First-principles data

r2SCAN meta-GGA gives CoNi<sub>9</sub>(010) surface (space group Cmcm) (remark: on the second side of (010), next to Ni) an E<sub>a</sub>(H<sub>2</sub>O(g) dissociative adsorption, r2SCAN) of 0.23 eV, a r2SCAN activation energy for dissociation of adsorbed H<sub>2</sub>O of 0.77 eV, a r2SCAN saddle-point energy for H<sub>2</sub>O dissociation of 0.23 eV and a dissociative chemisorption energy of H<sub>2</sub>O with fragments on neighbouring sites at the r²SCAN level of -0.74 eV. r2SCAN meta-GGA gives MoCoIr<sub>2</sub>(001) surface (space group Cmcm) (remark: on (001), with the saddle 0.26 eV below the gas) an E<sub>a</sub>(H<sub>2</sub>O(g) dissociative adsorption, r2SCAN) of 0.00 eV. r2SCAN meta-GGA gives Ca<sub>3</sub>Ni<sub>2</sub>Ge<sub>2</sub>Se<sub>3</sub>(001) surface (space group I4/mmm) (remark: on the Ge side of (001), O next to Ge, H to Ge and Ni) an E<sub>a</sub>(H<sub>2</sub>O(g) dissociative adsorption, r2SCAN) of 0.83 eV, a r2SCAN activation energy for dissociation of adsorbed H<sub>2</sub>O of 1.00 eV and a r2SCAN saddle-point energy for H<sub>2</sub>O dissociation of 0.83 eV. r2SCAN meta-GGA gives Nb<sub>2</sub>AuC(0001) surface (space group P-3m1) (remark: on (0001), next to Au) an E<sub>a</sub>(H<sub>2</sub>O(g) dissociative adsorption, r2SCAN) of 1.26 eV, a r2SCAN activation energy for dissociation of adsorbed H<sub>2</sub>O of 1.55 eV, a r2SCAN saddle-point energy for H<sub>2</sub>O dissociation of 1.26 eV and a dissociative chemisorption energy of H<sub>2</sub>O with fragments on neighbouring sites at the r²SCAN level of 0.79 eV. r2SCAN meta-GGA gives Hf<sub>4</sub>TlGaPbN<sub>2</sub>(010) surface (space group Pmn2<sub>1</sub>) (remark: on (010), next to Tl) an E<sub>a</sub>(H<sub>2</sub>O(g) dissociative adsorption, r2SCAN) of 1.02 eV, a r2SCAN activation energy for dissociation of adsorbed H<sub>2</sub>O of 1.25 eV, a r2SCAN saddle-point energy for H<sub>2</sub>O dissociation of 1.02 eV and a dissociative chemisorption energy of H<sub>2</sub>O with fragments on neighbouring sites at the r²SCAN level of 0.65 eV. r2SCAN meta-GGA gives the (0001) surface of Hf4N5 (space group R-3m) (remark: on (0001), with the saddle 0.17 eV below the gas) an E<sub>a</sub>(H<sub>2</sub>O(g) dissociative adsorption, r2SCAN) of 0.00 eV. r2SCAN meta-GGA predicts that ScHf<sub>2</sub>N<sub>3</sub>(10-12) surface (space group P-3m1) (remark: on (10−12), with the saddle 0.48 eV below the gas) has an E<sub>a</sub>(H<sub>2</sub>O(g) dissociative adsorption, r2SCAN) of 0.00 eV. r2SCAN meta-GGA gives Ir<sub>6</sub>ZnAl<sub>5</sub>(001) surface (space group Immm) (remark: on the IrAl side of (001), nearest to Al and Ir) an E<sub>a</sub>(H<sub>2</sub>O(g) dissociative adsorption, r2SCAN) of 0.00 eV, a r2SCAN activation energy for dissociation of adsorbed H<sub>2</sub>O of 0.53 eV, a r2SCAN saddle-point energy for H<sub>2</sub>O dissociation of 0 eV and a dissociative chemisorption energy of H<sub>2</sub>O with fragments on neighbouring sites at the r²SCAN level of -1.26 eV. the study of a molecule's splitting in DFT (r2SCAN, on a path from the gas that only a learned potential relaxed) gives Mg<sub>5</sub>IrPt<sub>5</sub>Zn(132) surface (space group Imm2) (remark: on the second side of (132)) an E<sub>a</sub>(H<sub>2</sub>O(g) dissociative adsorption, r2SCAN) of 0.00 eV. r2SCAN meta-GGA predicts that Ca<sub>2</sub>BiRu<sub>2</sub>O<sub>7</sub>(100) surface (space group Cmc2<sub>1</sub>) (remark: on the O side of (100), with the saddle 0.58 eV below the gas) has an E<sub>a</sub>(H<sub>2</sub>O(g) dissociative adsorption, r2SCAN) of 0.00 eV. r2SCAN meta-GGA gives Hf<sub>3</sub>GaB<sub>3</sub>Bi<sub>2</sub>(0001) surface (space group P321) (remark: on (0001), O next to Ga, H to Bi) an E<sub>a</sub>(H<sub>2</sub>O(g) dissociative adsorption, r2SCAN) of 1.03 eV, a r2SCAN activation energy for dissociation of adsorbed H<sub>2</sub>O of 1.17 eV, a r2SCAN saddle-point energy for H<sub>2</sub>O dissociation of 1.03 eV and a dissociative chemisorption energy of H<sub>2</sub>O with fragments on neighbouring sites at the r²SCAN level of 0.93 eV. r2SCAN meta-GGA gives Ru<sub>3</sub>Pt(0001) surface (space group R-3m) (remark: on (0001), next to Pt) an E<sub>a</sub>(H<sub>2</sub>O(g) dissociative adsorption, r2SCAN) of 1.07 eV, a r2SCAN activation energy for dissociation of adsorbed H<sub>2</sub>O of 1.33 eV, a r2SCAN saddle-point energy for H<sub>2</sub>O dissociation of 1.07 eV and a dissociative chemisorption energy of H<sub>2</sub>O with fragments on neighbouring sites at the r²SCAN level of 0.87 eV. r2SCAN meta-GGA predicts that the (0001) surface of Ti13Sn8N7 (space group R-3m) (remark: on the second side of (0001), next to Sn) has an E<sub>a</sub>(H<sub>2</sub>O(g) dissociative adsorption, r2SCAN) of 1.25 eV, a r2SCAN activation energy for dissociation of adsorbed H<sub>2</sub>O of 1.35 eV, a r2SCAN saddle-point energy for H<sub>2</sub>O dissociation of 1.25 eV and a dissociative chemisorption energy of H<sub>2</sub>O with fragments on neighbouring sites at the r²SCAN level of 0.71 eV. r2SCAN meta-GGA predicts that V<sub>4</sub>Pt<sub>2</sub>C<sub>3</sub>(0001) surface (space group P-3m1) (remark: on (0001), next to Pt) has an E<sub>a</sub>(H<sub>2</sub>O(g) dissociative adsorption, r2SCAN) of 1.23 eV, a r2SCAN activation energy for dissociation of adsorbed H<sub>2</sub>O of 1.53 eV, a r2SCAN saddle-point energy for H<sub>2</sub>O dissociation of 1.23 eV and a dissociative chemisorption energy of H<sub>2</sub>O with fragments on neighbouring sites at the r²SCAN level of 0.82 eV. r2SCAN meta-GGA gives TaWBC(010) surface (space group Cmcm) (remark: on (010), with the saddle 0.35 eV below the gas) an E<sub>a</sub>(H<sub>2</sub>O(g) dissociative adsorption, r2SCAN) of 0.00 eV. r2SCAN meta-GGA gives Li<sub>2</sub>RhBi(110) surface (space group F-43m) (remark: on (110), with the saddle 0.08 eV below the gas) an E<sub>a</sub>(H<sub>2</sub>O(g) dissociative adsorption, r2SCAN) of 0.00 eV. r2SCAN meta-GGA gives the (001) surface of Hf9Ti3Os8Pd8 (space group C2/m) (remark: on (001), next to Pd) an E<sub>a</sub>(H<sub>2</sub>O(g) dissociative adsorption, r2SCAN) of 0.56 eV, a r2SCAN activation energy for dissociation of adsorbed H<sub>2</sub>O of 0.99 eV and a r2SCAN saddle-point energy for H<sub>2</sub>O dissociation of 0.56 eV. r2SCAN meta-GGA gives Mg<sub>2</sub>Pt<sub>13</sub>Ag<sub>5</sub>(001) surface (space group C2/m) (remark: on the Pt side of (001), next to Pt) an E<sub>a</sub>(H<sub>2</sub>O(g) dissociative adsorption, r2SCAN) of 0.57 eV, a r2SCAN activation energy for dissociation of adsorbed H<sub>2</sub>O of 0.91 eV, a r2SCAN saddle-point energy for H<sub>2</sub>O dissociation of 0.57 eV and a dissociative chemisorption energy of H<sub>2</sub>O with fragments on neighbouring sites at the r²SCAN level of 0.19 eV. r2SCAN meta-GGA gives the (0001) surface of Ti5Si3 (space group P63/mcm) (remark: on the Ti side of (0001), with the saddle 0.77 eV below the gas) an E<sub>a</sub>(H<sub>2</sub>O(g) dissociative adsorption, r2SCAN) of 0.00 eV. r2SCAN meta-GGA predicts that TcCu<sub>48</sub>Ge<sub>7</sub>(001) surface (space group Pmm2) (remark: on the TcCu4Ge2 side of (001), next to Tc) has an E<sub>a</sub>(H<sub>2</sub>O(g) dissociative adsorption, r2SCAN) of 0.58 eV, a r2SCAN activation energy for dissociation of adsorbed H<sub>2</sub>O of 1.04 eV and a r2SCAN saddle-point energy for H<sub>2</sub>O dissociation of 0.58 eV. r2SCAN meta-GGA predicts that Sc<sub>6</sub>Rh<sub>8</sub>Pb<sub>3</sub>(001) surface (space group P4/mmm) (remark: on (001), nearest to Pb) has an E<sub>a</sub>(H<sub>2</sub>O(g) dissociative adsorption, r2SCAN) of 1.77 eV, a r2SCAN activation energy for dissociation of adsorbed H<sub>2</sub>O of 1.88 eV and a r2SCAN saddle-point energy for H<sub>2</sub>O dissociation of 1.77 eV. r2SCAN meta-GGA gives Ti<sub>3</sub>Au<sub>2</sub>C<sub>2</sub>(0001) surface (space group R-3m) (remark: on (0001), next to Au) an E<sub>a</sub>(H<sub>2</sub>O(g) dissociative adsorption, r2SCAN) of 1.45 eV, a r2SCAN activation energy for dissociation of adsorbed H<sub>2</sub>O of 1.70 eV and a r2SCAN saddle-point energy for H<sub>2</sub>O dissociation of 1.45 eV. r2SCAN meta-GGA gives Ti<sub>2</sub>TaNbAu<sub>2</sub>N<sub>2</sub>(001) surface (space group P2<sub>1</sub>/m) (remark: on (001), next to Au) an E<sub>a</sub>(H<sub>2</sub>O(g) dissociative adsorption, r2SCAN) of 1.23 eV, a r2SCAN activation energy for dissociation of adsorbed H<sub>2</sub>O of 1.53 eV, a r2SCAN saddle-point energy for H<sub>2</sub>O dissociation of 1.23 eV and a dissociative chemisorption energy of H<sub>2</sub>O with fragments on neighbouring sites at the r²SCAN level of 0.71 eV. r2SCAN meta-GGA predicts that Hf<sub>2</sub>AlN MAX phase(0001) surface (remark: on the Hf side of (0001), with the saddle 0.62 eV below the gas) has an E<sub>a</sub>(H<sub>2</sub>O(g) dissociative adsorption, r2SCAN) of 0.00 eV. r2SCAN meta-GGA predicts that Ti<sub>6</sub>N<sub>7</sub>(0001) surface (space group P-3m1) (remark: on (0001), O next to Ti, H to N and Ti) has an E<sub>a</sub>(H<sub>2</sub>O(g) dissociative adsorption, r2SCAN) of 0.08 eV, a r2SCAN activation energy for dissociation of adsorbed H<sub>2</sub>O of 0.21 eV and a r2SCAN saddle-point energy for H<sub>2</sub>O dissociation of 0.08 eV. r2SCAN meta-GGA predicts that Ta<sub>3</sub>NbC(001) surface (space group C2/m) (remark: on (001), with the saddle 0.49 eV below the gas) has an E<sub>a</sub>(H<sub>2</sub>O(g) dissociative adsorption, r2SCAN) of 0.00 eV. r2SCAN meta-GGA gives the (001) surface of TiW2Au (space group P42/mmc) (remark: on (001), with the saddle 0.74 eV below the gas) an E<sub>a</sub>(H<sub>2</sub>O(g) dissociative adsorption, r2SCAN) of 0.00 eV. r2SCAN meta-GGA predicts that Hf<sub>3</sub>InGaN<sub>2</sub>(001) surface (space group P2/m) (remark: on (001), next to Ga) has an E<sub>a</sub>(H<sub>2</sub>O(g) dissociative adsorption, r2SCAN) of 0.26 eV, a r2SCAN activation energy for dissociation of adsorbed H<sub>2</sub>O of 0.62 eV and a r2SCAN saddle-point energy for H<sub>2</sub>O dissociation of 0.26 eV. r2SCAN meta-GGA gives Co<sub>3</sub>NiIr<sub>2</sub>(010) surface (space group Pm) (remark: on the Co2Ir side of (010), O next to Co, H to Ir) an E<sub>a</sub>(H<sub>2</sub>O(g) dissociative adsorption, r2SCAN) of 0.32 eV, a r2SCAN activation energy for dissociation of adsorbed H<sub>2</sub>O of 0.79 eV and a r2SCAN saddle-point energy for H<sub>2</sub>O dissociation of 0.32 eV. r2SCAN meta-GGA predicts that tetragonal Cu<sub>3</sub>SnS<sub>4</sub>(102) surface (remark: on (102), with the saddle 0.32 eV below the gas) has an E<sub>a</sub>(H<sub>2</sub>O(g) dissociative adsorption, r2SCAN) of 0.00 eV. r2SCAN meta-GGA gives the (100) surface of Ti3NbN4 (space group Pm-3m) (remark: on the TiN side of (100), with the saddle 0.38 eV below the gas) an E<sub>a</sub>(H<sub>2</sub>O(g) dissociative adsorption, r2SCAN) of 0.00 eV. r2SCAN meta-GGA predicts that Zr<sub>16</sub>N<sub>17</sub>(0001) surface (space group R-3m) (remark: on (0001), O next to Zr, H to N) has an E<sub>a</sub>(H<sub>2</sub>O(g) dissociative adsorption, r2SCAN) of 0.43 eV, a r2SCAN activation energy for dissociation of adsorbed H<sub>2</sub>O of 0.77 eV and a r2SCAN saddle-point energy for H<sub>2</sub>O dissociation of 0.43 eV.